crystal & symmetry & case & functional & remark & result & measured \\
\hline
Ti2VO5 & C2/c & neutral O vacancy (next to 2 Ti and 1 V), 32-atom cell, from the pure elements & r2SCAN+D3(BJ) & doubtful: it includes the strain energy of another functional's geometry & energy of formation 6.42 eV & - \\
Ba3NiO4 & No. 167 & Cs at the Ba position (Cs(Ba)), substitution level 1/12 & WC & doubtful: it includes the strain energy of another functional's geometry & energy of substitution 3.02 eV & - \\
CaMg4Pd2 & No. 136 & (001)-oriented surface, 6.6 Å slab & MACE-MPA-0 (machine-learned potential) & - & surface formation energy 0.84 J m-2 & - \\
LaIrGe2 & - & thin film exposing the (001) face, ~9 Å thick, outermost Ir replaced by Cu & PBEsol & - & average nearest-neighbor distance 2.626 Å; thickness excluding van der Waals radii 6.655 Å; distance from a substituted site to the nearest host atom in the film 2.432 Å & - \\
scheelite-type BaWO4 & - & Cu at the W position (Cu(W)), substitution level 1/4 & r2SCAN & - & total spin magnetic moment of the cell 5 μB; max. atomic spin moment m_s 1.108 μB & - \\
Ti2Ni3Cu3 & R32 & (10-10) surface, 7.8 Å film & HSE06 & - & work function φ 4.26 eV & - \\
MnAu2 & Pnma & Mo substituting for Mn, 1 in 8 & r2SCAN & doubtful: it includes the strain energy of another functional's geometry & energy of substitution 1.94 eV & - \\
PdNiCu2 & R-3m & (11-20) surface, 7.8 Å film & PBEsol & - & average nearest-neighbor distance 2.436 Å; height difference between the highest and lowest nuclei in the film 6.807 Å; separation of the closest pair of atoms 2.303 Å & - \\
NbWMo4 & No. 35 & (100)-oriented surface, 6.3 Å slab & HSE06 & - & theoretical bandgap energy 0.00 eV & - \\
ordered Mg0.5Zn0.5Te0.75Se0.25 & No. 6 & - & PET-OMat-S+D3(BJ) (machine-learned potential) & - & modulus of rigidity (Hill average) 15.93 GPa; VRH-averaged elastic modulus E 42.73 GPa; frequency of the highest optical mode at Γ in the computed cell 297.1 cm^-1; mixing energy relative to MgZnTe2 and MgZnSe2 in the Pm structure 4.477 meV per atom; VRH Poisson's ratio 0.342; speed of sound (longitudinal, polycrystalline) 3.792 km/s & - \\
Ca2PtSi & No. 11 & - & PBEsol & - & theoretical bandgap energy 0.00 eV & - \\
LaYAgCu & - & thin film exposing the (110) face, thickness t ≈ 8 Å & PBEsol & - & N(E) within ~0.2 eV of E_F 0.979 states/eV per atom & - \\
Ca2BiSb & No. 160 & (11-20)-oriented surface, 7.3 Å slab & MS-B86bl & - & electron affinity χ 3.61 eV & - \\
HfSeTe & - & neutral Hf vacancy (next to 3 Se and 3 Te) in a sheet, 27-atom cell & r2SCAN & - & thickness excluding van der Waals radii 3.983 Å; mean outward NN displacement Δr around the defect 0.179 Å; largest displacement magnitude among host-lattice atoms 0.780 Å & - \\
Ti8Al3 & No. 12 & Ga at the Al position (Ga(Al)) (next to 12 Ti), substitution level 1/9 & PBEsol & - & N(E) within ~0.4 eV of E_F 1.065 states/eV per atom & - \\
Au3Ag2In2 & No. 12 & (001)-oriented surface, 12.9 Å slab & MS-PBEl & doubtful: it includes the strain energy of another functional's geometry & surface formation energy 0.86 J m-2 & - \\
In4Al3Sb7 & No. 8 & Ge at the Sb position (Ge(Sb)) (site 5 of 7), substitution level 1/21 & HSE06 & doubtful: it includes the strain energy of another functional's geometry & energy of substitution 1.04 eV & - \\
BaPtZn & No. 194 & Al at the Zn position (Al(Zn)), substitution level 1/12 & optB88-vdW & doubtful: it includes the strain energy of another functional's geometry & energy of substitution -0.29 eV & - \\
Mo3B2 & P4/mbm & - & PBEsol & - & N(E) within ~0.4 eV of E_F 0.527 states/eV per atom & - \\
scheelite-type BaMoO4 & No. 88 & Sn at the Mo position (Sn(Mo)), substitution level 1/8 & r2SCAN & - & energy of substitution 8.20 eV & - \\
TiO2(B) & No. 12 & - & r2SCAN0 & - & theoretical largest energy gap near the Fermi level 5.561 eV; theoretical energy of the lowest unoccupied state relative to the highest occupied state 5.561 eV & band gap 3.0 eV (TiO2 (B), n-type) \\
Sr2TiMnSe6 & P-3m1 & - & HSE06 & doubtful: it includes the strain energy of another functional's geometry & heat of formation -1.28 eV atom⁻¹ & - \\
La2YLuO6 & No. 14 & - & DD-RSH-CAM & - & theoretical largest energy gap near the Fermi level 7.727 eV; theoretical energy of the lowest unoccupied state relative to the highest occupied state 7.727 eV & - \\
ordered In0.25Al0.75P0.5As0.5 & No. 1 & neutral antisite P on the Al sublattice (P(Al)) (site 3 of 3), 32-atom supercell, referenced to the pure elements & r2SCAN & - & energy of formation 3.27 eV & - \\